According to PBE, Al substituting for Mn in KMn2As2 [I4/mmm] (1 in 10) (remark: doubtful) has a density of states N(E) averaged over approximately EF ± 0.4 eV of 0.497 states/eV per atom and a spin polarisation of the electronic states near the Fermi level of 14.14 %.
At the PBEsol level, a neutral Y vacancy in C15 YIr2 [Fd-3m] (24-atom cell) shows a density of states N(E) averaged over approximately EF ± 0.4 eV of 0.762 states/eV per atom.
According to SCAN, oxygen on the carbon site (next to 5 Hf and 1 Nb) in tetragonal hafnium niobium carbide Hf4NbC5 [I4/mmm, tetragonal] (dopant: O, 20%) has a density of states N(E) averaged over approximately EF ± 0.4 eV of 0.225 states/eV per atom.
According to PBEsol, oxygen on the carbon site in rock-salt titanium carbide [Fm-3m, cubic] (substituted fraction x = 1/16) has a density of states N(E) averaged over approximately EF ± 0.4 eV of 0.193 states/eV per atom.
At the PBE level, 1T-platinum diselenide (remark: doubtful: the average over energy may be far from the value at the Fermi level itself, and can even change the other way) shows a density of states N(E) averaged over approximately EF ± 0.4 eV of 0.266 states/eV per atom.
According to PBE, a neutral gallium interstitial in rhombohedral Ga2Al5 intermetallic [R-3m, rhombohedral] (28 atoms/cell) has a density of states N(E) averaged over approximately EF ± 0.4 eV of 0.364 states/eV per atom.
According to LDA, sulfur on the chlorine site in a sheet of yttrium monochloride (dopant: S, 12.5%) (remark: doubtful) has a density of states N(E) averaged over approximately EF ± 0.4 eV of 1.108 states/eV per atom.
At the r2SCAN level, monoclinic Pt2Se2TeS [Pm, monoclinic] shows a density of states N(E) averaged over approximately EF ± 0.4 eV of 0.235 states/eV per atom.
At the PBEsol level, a neutral hafnium-site vacancy (site 2 of 5) in monoclinic hafnium zirconium aluminum nitride Hf5ZrAl2N2 [Cm, monoclinic] (30 atoms/cell) shows a density of states N(E) averaged over approximately EF ± 0.4 eV of 0.547 states/eV per atom.
At the PBE level, hydrogen on the carbon site in rhombohedral CSi7 [R3m, rhombohedral] (substituted fraction x = 1/4) (remark: doubtful: the average over energy may be far from the value at the Fermi level itself, and can even change the other way) shows a density of states N(E) averaged over approximately EF ± 0.4 eV of 0.079 states/eV per atom.
At the RPBE level, SrAlSi [P-6m2] shows a density of states N(E) averaged over approximately EF ± 0.4 eV of 0.399 states/eV per atom.
At the PBE+U level, tetragonal lithium hafnium vanadium oxide Li2HfVO4 [P4/mmm, tetragonal] shows a density of states N(E) averaged over approximately EF ± 0.4 eV of 0.131 states/eV per atom, a spin polarisation of the electronic states near the Fermi level of 55.32 % and a largest on-site spin moment of 2.336 Bohr magnetons.
At the rev-vdW-DF2 level, neutral selenium on the platinum site in trigonal ZrPtS2Se2 [P3m1, trigonal] (24 atoms/cell) shows a density of states N(E) averaged over approximately EF ± 0.4 eV of 0.180 states/eV per atom.
At the PBEsol level, rhombohedral hafnium titanium nitride Hf4Ti3N7 [R-3m, rhombohedral] shows a density of states N(E) averaged over approximately EF ± 0.4 eV of 0.345 states/eV per atom.
At the PBEsol level, a neutral Sn-on-Ge antisite in SnGe [P63mc] (36-atom cell) shows a density of states N(E) averaged over approximately EF ± 0.4 eV of 0.087 states/eV per atom.
According to PBEsol, oxygen on the nitrogen site in rhombohedral TiTaCN [R3m, rhombohedral] (dopant: O, 14.3%) (remark: doubtful: the average over energy may be far from the value at the Fermi level itself, and can even change the other way) has a density of states N(E) averaged over approximately EF ± 0.4 eV of 0.338 states/eV per atom.